Calculated properties

Zr2InC MAX phase [P63/mmc]; HSE; density of states within about 0.2 eV of the Fermi level 0.226 states/eV per atom
MoAu₈ [I4/mmm]; OFR2; density of states within about 0.2 eV of the Fermi level 0.572 states/eV per atom; spin polarisation near the Fermi level 4.16 %; largest spin moment on one atom 2.400 μB
VFeCoSi [F-43m], on the lattice of VFeCoGa; TASK (remark: doubtful); density of states within about 0.2 eV of the Fermi level 0.464 states/eV per atom; mean Fermi velocity 2.543 10⁵ m/s; spin polarisation near the Fermi level 7.47 %; largest spin moment on one atom 1.808 μB
Tl₃BiTe₄ [I4/mmm]; r2SCAN+SOC; density of states within about 0.2 eV of the Fermi level 0.500 states/eV per atom
ZrVSe2Te2 [P3m1]; vdW-DF2; density of states within about 0.2 eV of the Fermi level 0.606 states/eV per atom; spin polarisation near the Fermi level 72.26 %; largest spin moment on one atom 1.450 μB
PtAgCu₂ [Cmmm]; OFR2; density of states within about 0.2 eV of the Fermi level 0.306 states/eV per atom; mean Fermi velocity 7.393 10⁵ m/s
Co₂Al₃ [I4/mmm]; GGA-PBEsol; density of states within about 0.2 eV of the Fermi level 0.414 states/eV per atom; spin polarisation near the Fermi level 8.08 %; shear modulus (Hill average) 87.53 GPa; Young's modulus (Hill average) 222.2 GPa; elastic constant C11 239.2 GPa; elastic constant C12 134.5 GPa
PtAgZn₂ [Fm3̄m]; LDA; density of states within about 0.2 eV of the Fermi level 0.303 states/eV per atom; mean Fermi velocity 11.01 10⁵ m/s